First-principles data

Within GGA-PBEsol, MgLaCu in P4/nmm is found to have a bulk modulus of 47 GPa.
GaAl₂B₂P₅ in Imm2 was studied in GGA-PBEsol, where its bulk modulus equals 110 GPa.
Within SevenNet-l3i5 (machine-learned potential), In₃B₂As₅ in R3m is found to have a bulk modulus of 50 GPa.
Within GGA-PBEsol, Lu₃GeS₂ in P3̄m1 is found to have a bulk modulus of 87 GPa.
Rb2KPdCl5F in Cm was studied in GGA-PBEsol, where its bulk modulus equals 21 GPa.
LiZrIrSn in F4̄3m was studied in DFT-LDA, where its bulk modulus equals 168 GPa.
Within PET-OMAD-S (machine-learned potential), AgCu in R-3m is found to have a bulk modulus of 132 GPa.
Within HSE, CaZr2Pd2 in I4/mmm is found to have a bulk modulus of 88 GPa.
Within GGA-PBEsol, SrSnF₆ in P312 is found to have a bulk modulus of 26 GPa.
Within PET-OMAD-S (machine-learned potential), Mg₂Hg₄STe₅ in P3m1 is found to have a bulk modulus of 40 GPa.
BaSrAg₂PAs in Imm2 was studied in GGA-PBEsol, where its bulk modulus equals 57 GPa.
AlWCN in P3m1 was studied in PET-OMat-S (machine-learned potential), where its bulk modulus equals 208 GPa.
Within PET-MAD-S 1.6 (machine-learned potential), Zn₂SnTeSe₃ in Cm is found to have a bulk modulus of 40 GPa.
Within HSE, LuAlTa₂O₈ in Imm2 is found to have a bulk modulus of 216 GPa.
Within MACE-MPA-0 (machine-learned potential), VSnO₄ in I4₁md is found to have a bulk modulus of 215 GPa.
Cs₃AuI₂ in I4/mmm was studied in DFT-LDA, where its bulk modulus equals 13 GPa.
Within PET-OMAD-S+D3(BJ) (machine-learned potential), ZnInGaS₃Te in P1 is found to have a bulk modulus of 44 GPa.
ZrAl7 in Fm-3m was studied in HSE, where its bulk modulus equals 93 GPa.
RuSn in Pm-3m was studied in GGA-PBEsol, where its bulk modulus equals 193 GPa.
Within MACE-MPA-0 (machine-learned potential), Hf₂RhCu₃ in P4mm is found to have a bulk modulus of 131 GPa.
Within PET-OMat-S+D3(BJ) (machine-learned potential), CsRb₂TlCl₄ in I4/mmm is found to have a bulk modulus of 17 GPa.
Within r²SCAN, AlGa5N6 in R3 is found to have a bulk modulus of 199 GPa.
ZrRu₆P₄ in P6̄m2 was studied in GGA-PBEsol, where its bulk modulus equals 273 GPa.
LaMn2Ge2N in Cmmm was studied in r²SCAN, where its bulk modulus equals 92 GPa.